Calculated properties

Q: What does r²SCAN give for Ba₂Ga₃Al₄Ge (P4̄m2) (biaxially strained by +4.5% in the (001) plane)?
A: The V/N is 24.1 Å^3/atom.

Task: estimate the HSE result for CuGa₂Te₄ (Ama2).
Answer: calculated band gap Eg 0.00 eV

Q: What does r²SCAN+rVV10 give for PbSnS₂ (Amm2) (biaxially strained by +2% in the (001) plane)?
A: The maximum first-shell bond length around tin is 2.517 Å and the out-of-plane strain normal to (001) is -0.849 %.

Task: estimate the HSE result for ordered Cd₀.₇₅Zn₀.₂₅S₀.₇₅Te₀.₂₅ (P3m1) (under an applied pressure of 2 GPa).
Answer: calculated band gap Eg 0.66 eV

Task: estimate the GGA-PBEsol result for Sr₃Al₂O₆ (R3̄c).
Answer: calculated band gap Eg 2.60 eV
Experiment gives Sr3Al2O6 (Pa-3) a band gap of 6.3 eV.

Q: What does SevenNet-0 (machine-learned potential) give for CaCuCl6 (R-3)?
A: The incompressibility is 20 GPa.

Task: estimate the WC result for Ag12In3Sn (P4/mmm).
Answer: density of states N(E) averaged over approximately EF ± 0.4 eV 0.303 states/eV per atom

Task: estimate the MACE-MPA-0 (machine-learned potential) result for Nb₄MnRu (Pmma).
Answer: shear sound speed (polycrystalline) 2.688 km/s and Debye temperature from elastic constants 356.1 K

Task: estimate the PET-OMat-S (machine-learned potential) result for BeGa₂SiN₄ (I4̄2m).
Answer: elastic stiffness coefficient c44 175.2 GPa, Poisson's ratio (Voigt–Reuss–Hill average) 0.217, speed of sound (longitudinal, polycrystalline) 8.721 km/s, shear sound speed (polycrystalline) 5.244 km/s and Debye temperature from elastic constants 799.9 K

Task: estimate the r²SCAN result for Au₃Ag₄Cu₂Bi₃ (P3m1).
Answer: volumetric mass density 11.84 g/cm^3, nearest-neighbor distance averaged over all atoms 2.764 Å, unit cell dimension a 3.369 Å, c-axis lattice parameter 25.34 Å and average nearest-neighbor distance at the 12-coordinate Bi site 3.198 Å

Task: estimate the ωB97X result for SrMnSeO₆ (P312) (lattice fixed to that of SrMnSO₆).
Answer: net spin moment 0.33 μ_B/atom

Task: estimate the r²SCAN result for Pd2BiSbAs2 (P21).
Answer: V/N 21.3 Å^3/atom

Task: estimate the GW (G0W0 from HSE06) result for Hf3ZrO8 (Amm2) (+3% biaxial strain in the (001) plane, other dimensions held).
Answer: calculated smallest valence-to-conduction band gap at the same k-point 6.147 eV

Task: estimate the rVV10 result for C₁₀H₁₀Cl₂CdN₆O₂ (P1̄).
Answer: incompressibility 22 GPa

Task: estimate the rev-vdW-DF2 result for AgAuCu₃In (P3m1).
Answer: calculated band gap Eg 0.00 eV

Task: estimate the r²SCAN result for KHgH₃ (Pm3̄m).
Answer: ΔEf 0.03 eV/atom

Q: What does GGA-PBEsol give for Cd2SnGeP4 (Ama2)?
A: The density of states N(E) averaged over approximately EF ± 0.4 eV is 0.175 states/eV per atom.

Q: What does HSE give for HfCrRuAl (F4̄3m) (spin-parallel state)?
A: The net spin moment is 0.75 μ_B/atom.

Q: What does r²SCAN give for MnIr₂Ge (Fm3̄m)?
A: The volumetric mass density is 15.11 g/cm^3, the nearest-neighbor distance averaged over all atoms is 2.634 Å, the unit cell dimension a is 6.083 Å and the average nearest-neighbor distance at the 8-coordinate Mn site is 2.634 Å.

Q: What does HSE give for ScTaCo (P4/nbm)?
A: The density of states N(E) averaged over approximately EF ± 0.4 eV is 0.769 states/eV per atom.

Q: What does r²SCAN give for Pd₂MnGa (Fm3̄m) (lattice fixed to that of Co₂MnGa)?
A: The density of states N(E) averaged over approximately EF ± 0.2 eV is 0.385 states/eV per atom, the average electron speed at the Fermi level is 7.232 10⁵ m/s, the spin polarization near the Fermi level is -21.26 %, the elastic stiffness coefficient c11 is 460.8 GPa, the elastic stiffness coefficient c12 is 464.6 GPa and the elastic stiffness coefficient c44 is 210.9 GPa.

Task: estimate the GGA-PBEsol result for Au₂Cu₃NiIn₂ (Amm2).
Answer: incompressibility 141 GPa

Q: What does SevenNet-l3i5 (machine-learned potential) give for Cu₂ZnGa₂S₅ (Cm) (biaxially strained by -1.2% in the (010) plane)?
A: The V/N is 19.0 Å^3/atom.

Task: estimate the LDA result for C4Cl4S3 (P-1).
Answer: reciprocal of the direction-averaged inverse hole effective mass 2.759 mₑ